Computed values

[PBE0] cubic Rb3Bi: theoretical energy band gap = 1.18 eV
[LDA] fcc Ni, (001) facet, 10.6 Å film: theoretical energy band gap = 0.00 eV [experiment: bulk Ni (Fm-3m): band gap 0 eV (a metal, no gap)]
[LDA] MoSTe [R3m], freestanding sheet, 1 layer: theoretical energy band gap = 1.16 eV
[PBE0@PBE] K3P [P63/mmc], (0001) surface, 9.7 Å film: theoretical energy band gap = 1.56 eV